Calculated properties

h-BN-like GaN with 8.33% Gd substitution on the cation sublattice, layers constrained to be planar, pinned to the wurtzite polymorph's (0001) surface mesh, biaxial in-plane strain of +1%, cation disorder from a single Ga44Gd4N48 SQS by r2SCAN+rVV10 -> average AIM (Bader) charge of Ga 1.68 e, average AIM (Bader) charge of Gd 1.90 e, average AIM (Bader) charge of N -1.70 e
reaction Rh(C2H4)2(Cp)* → Rh(C2H4)(Cp)* + C2H4* on Si-terminated MnP-type RhSi(011) (axes b < a < c) by harmonic transition-state theory on rev-vdW-DF2 (remark: this method missed its lab check on barriers) -> log10 of the forward rate coefficient in s⁻¹ at 200 °C 8.7, log10 of the forward rate coefficient in s⁻¹ at 300 °C 9.7, log10 of the forward rate coefficient in s⁻¹ at 400 °C 10.4, log10 of the reverse rate constant in s⁻¹ at 300 °C, per site at unit coverages -4.9, log10 of the reaction probability per gas-surface collision at 300 °C -0.6
reaction CHCHCCHCHC* + O* → CCHCHCCHC* + OH* on the Ru(10-11) surface by optB88-vdW//rev-vdW-DF2 (remark: the same calculation in rev-vdW-DF2 missed its lab check) -> E_act vs. separately adsorbed reactants 1.50 eV
Al2Ca (Fd-3m), Al vacancy by r2SCAN (remark: not checked against measurements) -> ΔVm 3.9 Å3, harmonic transition state theory (hTST) attempt frequency 6.8 THz, imaginary mode frequency at the transition state (absolute value) 3.8 THz
amorphous SiO2 with 4.1 OH/nm², tricarbonyl(1,3-cyclohexadiene)ruthenium adsorbed on a full inhibitor layer of trimethoxy(propyl)silane (bound by Si(nPr)(OMe)3 + H* → SiC5H13O2* + CH4O; 2.8 per nm²), less one molecule per cell,, 10 Pa gas pressure, 1.45 nm² cell by transition-state theory on ωB97M-V//r2SCAN+rVV10 (remark: not checked against measurements; one patch of a glass that a learned potential made; the slab has a lower form; with estimated vibrations) -> lg θeq for molecular adsorption at 250 °C, with no reactions considered -7.6
single Cu adatom on the Co(0001) surface whose outermost layer is one-quarter Ir by transition-state theory on r2SCAN+rVV10 with RPBE's prefactor (remark: not checked against measurements; the added element's arrangement is assumed; only a scale, as the barrier is under 3 kT) -> rate constant k_hop(250 °C) per path, easiest direction 1.4e+11 s⁻¹, rate constant k_hop(400 °C) per path, easiest direction 2.4e+11 s⁻¹
amorphous indium gallium zinc oxide with an atomic ratio of In:Ga:Zn = 2:1:2, O atom (bonded to 1 In, 1 Ga and 1 Zn; 3.28 Å from the defect) at an O vacancy (charge 0; the missing O was bonded to 1 In, 1 Ga and 1 Zn; nearest metals Ga at 1.6 Å, Zn at 1.6 Å, In at 2.0 Å, In at 3.5 Å and Ga at 3.6 Å) by r2SCAN (remark: not checked against measurements; a learned potential made the glass; with the core hole its sign may differ) -> initial-state O 1s binding energy relative to the average for oxygen in the defect-free film -0.36 eV, defect-induced initial-state shift in the O 1s binding energy of the same atom -0.03 eV
amorphous InGaZnO4 of low density (5.53 g/cm³), O atom (bonded to 2 In and 1 Ga; 2.87 Å from the defect) at interstitial H (charge -1; as a hydroxyl; nearest metals Ga at 2.6 Å, Ga at 2.7 Å, Zn at 2.8 Å, In at 2.9 Å and In at 3.0 Å) by r2SCAN (remark: not checked against measurements; a learned potential made the glass; metals trap two of the electrons, and in HSE06 such forms are almost never as stable as charge +1; includes a lasting rearrangement of the glass; without the cell's charged background, about 0.2 eV higher per unit of positive charge; with the core hole its sign may differ) -> initial-state O 1s binding energy relative to the average for oxygen in the defect-free film -0.44 eV, defect-induced initial-state shift in the O 1s binding energy of the same atom -0.41 eV
monoclinic hafnium oxide, Si replacing Hf complexed with H in an interstitial position, charge +1, C1 symmetry, local vibrational mode: the 2nd highest of 6, a bend or wag of H across its bond to O by RPBE at r2SCAN's lattice -> harmonic frequency 1085 1/cm
β-Si3N4 (P63/m), As on Si's site, charge -2, spin 1/2, about C1 symmetry, nucleus: N with 2 Si at 1.64 Å, 2.46 Å from the atom with the most spin by r2SCAN on HSE06 geometries (remark: this charge is never the stable one; in a test radical the isotropic part was over 25% off the all-electron value) -> ¹⁴N isotropic hyperfine coupling constant 47.2 MHz, b(¹⁴N) in A∥ = a + 2b 6.18 MHz
atomic silicon overlayer on the molybdenum (111) surface, A = 1.2 nm² by r2SCAN+rVV10//rev-vdW-DF2 -> adlayer formation energy per adsorbate at 17.5/nm², with gaseous SiH4 and H2 as reference states -0.91 eV
pristine MgO(100), etch step *MgBr + HBr(g) → *MgBr-Br + H (on 1 O) (HBr splitting its H-Br bond; once the site has reacted with 1 HBr), in-plane cell area of 1.41 nm² by r2SCAN+rVV10 -> ZPE(TS) − ZPE(adsorbed reactant) -0.01 eV, zero-point correction to the barrier measured from the separated reactants 0.01 eV, zero-point energy correction to the adsorption energy prior to reaction 0.02 eV
amorphous indium gallium zinc oxide with an atomic ratio of In:Ga:Zn = 1:3:6, O atom (neighbours Ga at 1.81 Å (which has 4 O), Zn at 1.88 Å (4 O), Zn at 1.91 Å (4 O); 2.96 Å from the defect) at an O vacancy (charge +2; the missing O was bonded to 1 Ga and 3 Zn; nearest metals Zn at 2.0 Å, Zn at 2.5 Å, Zn at 2.7 Å, Ga at 2.8 Å and Ga at 3.1 Å) by HSE06 ΔSCF on r2SCAN geometries (remark: not checked against measurements; a learned potential made the glass; includes a lasting rearrangement of the glass; without the cell's charged background, about 0.2 eV higher per unit of positive charge) -> ΔEB(O 1s) with respect to the pristine-film O average -0.43 eV
polar orthorhombic (Pca21) ZrO2 with Si on 12.5% of the cation sites, with the dopants filling adjacent cation planes in turn, normal to the polar phase's a axis, stress-free, Zr28Si4O64 cell, single domain, axis 1 the long one and 3 along the polarization as counted from fluorite by r2SCAN+rVV10 (remark: not checked against measurements) -> elastic stiffness C44 82 GPa, elastic stiffness C55 66 GPa, elastic stiffness C66 106 GPa
amorphous Ga2O3, O atom (bonded to 3 Ga at 1.84 to 2.03 Å) (the lower in coupling of 2 such), defect-free, quenched sample 1 by HSE06 on r2SCAN geometries (remark: such values missed their lab check; a learned potential made the glass) -> ¹⁷O quadrupolar coupling constant C_Q 4.14 MHz
aqueous oxidation of the Si-Si bond of SiH3-SiH3 (a cluster model of silicon) by H2O2 with HF, 1 mol dm⁻³ preassociated etchant, 3 further water molecules treated explicitly, oxidation in one elementary step by r2SCAN-D4/SMD//B3LYP-D4 (remark: this method missed its lab check; the change with temperature is unreliable) -> base-10 logarithm of the per-bond Eyring rate in s⁻¹ at 80 °C and a pre-associated etchant concentration of 1 mol L⁻¹ -1.2
an O vacancy with added 2 H near the interface of amorphous Al2O3 on amorphous InGaZnO4, 2.0 Å into the amorphous Al2O3 from interface 2 by HISS (remark: one site in one model; a lower structure may be missing; the passivant doesn't stay bonded at the defect; includes a wider rearrangement of the stack; an unsure charge correction; its depth differs with its charge; not checked against measurements) -> ΔE_pass relative to H2 molecules, EF at mid-gap of a-InGaZnO4 (negative = exothermic) -3.29 eV
missing O atom near the interface of amorphous HfO2 with amorphous InGaZnO4, 2.0 Å into the amorphous InGaZnO4 from interface 2, total charge +2, reaction: H in the O vacancy + H on a nearby anion → the vacancy + H2 by r2SCAN (remark: one path at one site in one model; an end point may not be fully relaxed; the path dips below its start; not checked against measurements) -> reaction energy (negative = exothermic) 0.54 eV
a-In-Ga-O (cation ratio In:Ga = 3:1), O atom (neighbours Ga at 1.81 Å (which has 5 O), In at 2.08 Å (5 O), In at 2.09 Å (6 O)), melt-quench model no. 1, without defects, 1 eV smearing, energy calibration from the experimental ZnO peak position by r2SCAN with a full core hole (remark: not checked against measurements; a learned potential made the glass) -> O K-edge XANES peak height (absolute cross section, peak 1 of 3) 0.90 Mb, σ_abs at O K-edge peak 2 of 3 0.79 Mb, absolute height of the 3rd of 3 oxygen K-edge absorption peaks 0.56 Mb
2H-molybdenum ditelluride, Si replacing Te by r2SCAN+rVV10 -> unpaired electron count at charge 0 0.0
precursor complex in the gas-phase ligand metathesis of SiCl(CH3)3 with BH3 giving SiHCl(CH3)2 and BH2CH3, in the singlet electronic state by ωB97M-V//ωB97X-D3(BJ) (remark: not checked against measurements) -> enthalpy at 298 K with respect to the infinitely separated reactants -24.6 kJ mol⁻¹
a-Ga-Zn-O (cation ratio Ga:Zn = 1:5), Zn atom (bonded to 4 O; to 5 O without the defect; 3.09 Å from the defect) at interstitial H (charge +1; as a hydroxyl; nearest metals Zn at 2.4 Å, Zn at 2.4 Å, Zn at 2.6 Å, Zn at 2.8 Å and Zn at 2.8 Å) by LAK on r2SCAN geometries (remark: such values missed their lab check; a learned potential made the glass; includes a lasting rearrangement of the glass; the sign means little, as η is near 1) -> ⁶⁷Zn quadrupolar coupling constant C_Q -21.0 MHz
fragmentation of surface-bound PF into adsorbed F and P atoms on the Ni-terminated (100) facet of δ-Ni2Si (Miller indices for b < a < c) by rev-vdW-DF2 (remark: not checked against measurements; the surface itself rearranges) -> reaction energy for separately adsorbed reactants and products -0.55 eV
formation of [YF6]³⁻ and H2O from [YF5(H2O)]²⁻ and F⁻ in aqueous solution by ωB97M-V/C-PCM//B3LYP-D4 with no outer waters (remark: the same calculation in ωB97M-V/SMD missed its lab check) -> log stability constant (log₁₀ K) at 25 °C 7.7
SrTiO3 crystallized in a perovskite lattice, (111) film at +2% biaxial strain, space group Cc, pseudocubic axes a ≤ b ≤ c, single domain at 0 K and fixed strain by PBEsol (remark: the same calculation in r2SCAN+rVV10 missed its lab check; functionals give different space groups; seems to include a switch that may be irreversible; the cell is polar, so this may be a frozen ferroelectric's response; r2SCAN+rVV10 missed a lab check of how strain shifts anatase's soft mode; omits the quantum motion that keeps real SrTiO3 non-polar) -> change in out-of-plane polarization from 0 to 1 MV/cm, for the softer sign of the field 28.26 μC/cm², out-of-plane energy storage density at 1 MV/cm (softer polarity) 14.50 J/cm³
gas-phase release of a singly charged chlorine cation from CrO2Cl⁺ to form CrO2 by ωB97M-V//ωB97X-D3(BJ) (remark: not checked against measurements; the double hybrid and the other functionals disagree; unsure, as CCSD(T) disagrees) -> 0 K dissociation energy 5.64 eV
OH-terminated α-Al2O3(0001) with a bridging-OH coverage of 15.3 per nm², reaction O-H* + O-MoF5* → (O)2MoF4* + HF (later ligand exchange; following O-H* + MoF6 → O-MoF5* + HF; the grafted Mo is bonded to one O of the surface), surface supercell of 1.37 nm² by rev-vdW-DF2//r2SCAN+rVV10 (remark: r2SCAN+rVV10 missed its lab check on barriers; a higher saddle may lie on the way; a lower path may exist) -> forward activation energy 1.46 eV, Eb,rev referenced to the adsorbed products 0.99 eV
wurtzite aluminum nitride, Si replacing Al complexed with a N vacancy, charge state 0 by r2SCAN (remark: such values missed their lab check) -> average change in nitrogen 1s binding energy from its perfect-crystal value for 2 atoms 2.3 Å from the defect center (initial-state approximation) 0.53 eV, initial-state chemical shift of the nitrogen 1s binding energy for one atom 2.4 Å from the centre of the defect, referenced to the perfect lattice 0.32 eV, average change in nitrogen 1s binding energy from its perfect-crystal value for 2 atoms 3.1 Å from the defect center (initial-state approximation) 0.15 eV, average change in nitrogen 1s binding energy from its perfect-crystal value for 3 atoms 3.2 Å from the defect center (initial-state approximation) 0.18 eV, average change in nitrogen 1s binding energy from its perfect-crystal value for 2 atoms 4.0 Å from the defect center (initial-state approximation) -0.26 eV
fluorine substituting for oxygen in amorphous indium zinc oxide with In:Zn = 1:3, O site, first shell in the undefected cell: 2 Zn at 1.92, 2.15 Å + 2 In at 2.17, 2.43 Å by HISS (remark: a learned potential made the glass; not checked against measurements; one site in one model) -> energy of reaction of ½F2 with the oxygen vacancy of charge 0 to give a filled site of charge +1 (Fermi level at the bottom of the conduction band, negative if energetically favourable) -4.65 eV, energy of reaction of ½F2 with the oxygen vacancy of charge +2 to give a filled site of charge +1 (Fermi level at the bottom of the conduction band, negative if energetically favourable) -5.09 eV
CaC2-type yttrium dicarbide by LAK (remark: not checked against measurements) -> ρλ along the a axis at constant λ 12.7 ×10⁻¹⁶ Ω m², ρ₀λ product along c (constant mean free path approximation) 8.12 ×10⁻¹⁶ Ω m², product of bulk resistivity and electron mean free path, averaged over current directions, with constant mean free path 10.7 ×10⁻¹⁶ Ω m²
HCl + Ga(OH)2(AsH2)(H2O) reaction yielding AsH3 + GaCl(OH)2(H2O) in water, solutes in molecular (undissociated) form, 1 M in pure water, implicit solvation only by ωB97M-V/C-PCM//B3LYP-D4 (remark: checked against only a few measurements) -> Gibbs free energy change for the reaction at 25 °C -65.9 kJ mol⁻¹
SiH2SiH2* → 2 SiH2* on Ni/Si-terminated NiSi(111) by RPBE//rev-vdW-DF2 -> Ea from the adsorbed reactant 0.20 eV